First-principles data

LiCdFeF6 (P-31c)
functional: r²SCAN
maximum local spin moment: 4.290 Bohr magnetons

Rh5Co2Zn5C3 (Pmma, orthorhombic)
functional: GGA-PBE
maximum local spin moment: 0.000 Bohr magnetons